Simulation summary

alpha-Al2O3 (R-3c), Ge on Al's site next to La on Al's site, charge 0, spin 1/2, about C1 symmetry, nucleus: Al with 6 O at 1.80 to 2.01 Å, 3.03 Å from the atom with the most spin | PBEsol on HSE06 geometries (remark: this charge is never the stable one; the isotropic part lacks core polarization) | ²⁷Al Fermi contact coupling A_iso: -3.41 MHz | b(²⁷Al) = (A_∥ − A_iso)/2: 0.44 MHz
non-crystalline As2Se3, one CO molecule, TS geometry at one supercell's bottleneck, centred 2.17 Å from the nearest atom of the empty host, with a closest C–Se contact of 3.07 Å | r²SCAN+rVV10 (remark: a learned potential made the glass) | net AIM charge on the molecule: -0.08 e | intramolecular bond length: 1.140 Å | max. glass-atom displacement: 2.27 Å | glass strain energy: 0.54 eV
Cu at the coherent twin boundary of a Σ3 (111)[1-10] symmetric tilt bicrystal of fcc Al, 1.21 at/nm² of solute | r2SCAN meta-GGA (remark: this method missed its lab check; the solute's site lies off the boundary plane) | segregation energy at the most stable site, relative to the most stable site in bulk Al (negative = bound): 0.01 eV
amorphous Ga2O3 (a-Ga2O3), O atom (bonded to 3 Ga at 1.83 to 2.18 Å), pristine, quenched model 8 | LAK on r²SCAN geometries (remark: such values missed their lab check; a learned potential made the glass) | oxygen-17 quadrupolar coupling C_Q: 5.58 MHz
an extra K atom in amorphous NbN, relaxed from the largest voids, mean over sites | r2SCAN meta-GGA (remark: a learned potential made the glass) | Bader effective charge of K at its stable site, positive for electron loss: 0.66 e | Bader volume of K at its equilibrium site: 14.1 Å3 | magnetic moment on K at its relaxed site: 0 μB | shortest K–X distance (X = any atom), relaxed geometry: 2.46 Å
grain boundary diffusion of Zr along the Σ5 (210)[001] symmetric tilt grain boundary in fcc Cu | RPBE (remark: the same calculation in r2SCAN missed its lab check) | E_m(Zr_Cu–V_Cu) along [001]: 1.43 eV | barrier to zirconium migration by an interstitial or interstitialcy mechanism along [1-20]: 1.34 eV
AlCl3* on Al-terminated θ-CuAl2(001) with 2.2 hfac/nm², 1.83 nm² cell, hfac: hexafluoroacetylacetonate | RPBE//rev-vdW-DF2 (remark: the same calculation in rev-vdW-DF2 missed its lab check on clean surfaces; the layer rearranges into a lower form than its reference; the search may have missed a lower arrangement of the layer) | adsorption energy ΔE_ads (exothermic negative): 0.36 eV
bond scission of adsorbed CH2OH that gives HCHO* and H* on iridium (100) | optB88-vdW//rev-vdW-DF2 (remark: not checked against measurements) | energy of reaction with all species adsorbed separately: -0.26 eV
α-cristobalite SiO2(101) surface with 4.9 single silanol groups per nm², C atom (in C5H5FeO3; bonded to H, O and 2 C; one of 2 alike) of the adsorbed product of the step O-Fe(C5H5)* + O3 → O-Fe(C5H5O3)* (earlier: FeCp2 binds at O-H and loses Cp as CpH), adsorption density 0.61 nm⁻² | PBEsol ΔSCF on r²SCAN+rVV10 geometries (remark: its lab check passed, but had no case like this; the product may have lower forms; less sure, as electrons probably drifted into a level that the hole pulls down) | C 1s binding energy (referenced to the vacuum level of the adsorbate-free surface, calibrated to one measured line): 292.05 eV
a-InGaZnO (In:Ga:Zn = 1:2:1), Ga atom (neighbours O at 1.80, 1.85 and 1.86 Å; nearest metal Zn at 2.81 Å; 1.59 Å from the defect) with the most spin in its sphere at an O vacancy with one H 2.0 Å away (charge 0; as H on metal; the missing O was bonded to 2 Ga and 1 Zn; the metals nearest to the vacant site are Ga at 1.6 Å, Zn at 2.1 Å, Ga at 2.3 Å, Ga at 3.1 Å and Zn at 3.1 Å) | r2SCAN meta-GGA (remark: not checked against measurements; a learned potential made the glass; this method's Ga and In couplings were 30 to 70% too small in two measured radicals; the isotropic part lacks core polarization; this form is never the stable one in HSE06) | a_iso for ⁶⁹Ga: 1445 MHz | principal hyperfine parameter A_ii(⁶⁹Ga), smallest by absolute value: 1372 MHz | gallium-69 principal hyperfine parameter A of intermediate magnitude: 1375 MHz | principal ⁶⁹Ga hyperfine coupling constant of largest magnitude: 1588 MHz
MoC (P-6m2, no. 187), Os diffusing interstitially | r2SCAN meta-GGA (remark: not checked against measurements) | in-plane migration barrier, (001) plane: 1.50 eV | upper bound on the 3D migration barrier: 3.40 eV | transition-state solution energy of Os, highest saddle, vs. elemental bulk Os: 11.20 eV | E_int − E_min, with E_int for the true interstitial and E_min for the lowest-energy form, on a host site: 0.12 eV | direct interstitial hopping barrier (no intermediate substitutional configuration): 1.91 eV
[Co(C2H5O7P2)(H2O)3]⁰(aq), octahedral, quintet, ligand bound by 1 alcohol O and 2 phosphoryl O, protonated at phosphoryl O ×2; ligand, in any protonation state: 1-hydroxyethane-1,1-diphosphonate | ωB97M-V/SMD//B3LYP-D4 with no outer waters (remark: a ligand is largely a radical, so the oxidation state is only formal) | highest occupied molecular orbital (HOMO) energy: -9.551 eV | E(LUMO) (may correspond to a diffuse state): -2.304 eV | continuum solvation energy: -260.0 kJ/mol | electric dipole moment (μ): 22.30 D
the gas-phase dissociative electron attachment e⁻ + V(NHMe)4 → V(NHMe)3⁻ + NHMe | PBE0-D3(BJ)//ωB97X-D3(BJ) (remark: not checked against measurements) | minimum energy thermochemically required for the reaction at 0 K: 2.66 eV
interstitial O in amorphous In-Ga-Zn oxide (In:Ga:Zn = 2:1:3), at a site where it rests at charge 0 as a peroxide ion, with O bonded to Zn at 1.98 Å, Zn at 2.06 Å, Zn at 2.07 Å, and O bonded to Zn at 1.92 Å, In at 2.20 Å | HSE06 (relaxed in HSE06) (remark: a learned potential made the glass; not checked against measurements, and a related check on crystals missed; the RPA puts such levels lower in energy; one site in one model) | (2-/0) transition level below the conduction band: 0.83 eV
Ru-site Hf in amorphous Ru80P20, unweighted average over sites | PBEsol on r²SCAN geometries (remark: not checked against measurements; a learned potential made the glass) | ΔE_sub, reference: bulk Hf, bulk Ru: -1.61 eV
Ga adatom on Fe(100) | r²SCAN+rVV10 (remark: this method missed its lab check on metal adatoms) | E_ads (vs. isolated atom, negative = bound): -3.710 eV